| crystal | space group | case | functional | remark | result |
|---|---|---|---|---|---|
| WS3 | P6/mmm | at 4 GPa | GGA-PBEsol | - | density of states within about 0.4 eV of the Fermi level 0.526 states/eV per atom |
| NbTaC2 | Cm, No. 8 | - | revPBE | - | density of states within about 0.4 eV of the Fermi level 0.336 states/eV per atom |
| Co4V3TiSi4 | Pm, No. 6 | +1.6% uniaxial strain along [100] | revTPSS | - | density of states within about 0.4 eV of the Fermi level 0.700 states/eV per atom |
| Ni5S8 | C2/m | +1% biaxial strain in the (001) plane | GGA-PBEsol | - | density of states within about 0.4 eV of the Fermi level 0.580 states/eV per atom |
| TiWN2 | P3m1 | - | DFT-LDA | - | density of states within about 0.4 eV of the Fermi level 0.372 states/eV per atom |
| Co3Mn3S8 | R-3m, No. 166 | - | GGA-PBE | - | density of states within about 0.4 eV of the Fermi level 0.597 states/eV per atom; spin polarisation near the Fermi level 16.57 %; largest spin moment on one atom 2.860 μB |
| Ti4SSe5Te2 | Pm, No. 6 | - | GGA-PBE | - | density of states within about 0.4 eV of the Fermi level 0.587 states/eV per atom |
| VTaO4 | P-42_1m, No. 113 | spins alternating (100) planes | GGA-PBEsol | doubtful | density of states within about 0.4 eV of the Fermi level 0.524 states/eV per atom |
| MoCr2O9 | P4/mmm, No. 123 | - | r²SCAN | - | density of states within about 0.4 eV of the Fermi level 0.447 states/eV per atom |
| MoTaTe4 | P-3m1 | - | rev-vdW-DF2 | - | density of states within about 0.4 eV of the Fermi level 0.436 states/eV per atom |
| Ta2HfC3 | P-3m1, No. 164 | - | r²SCAN | - | density of states within about 0.4 eV of the Fermi level 0.268 states/eV per atom |
| AlTa6GeC4 | P-6m2, No. 187 | - | GGA-PBEsol | - | density of states within about 0.4 eV of the Fermi level 0.319 states/eV per atom |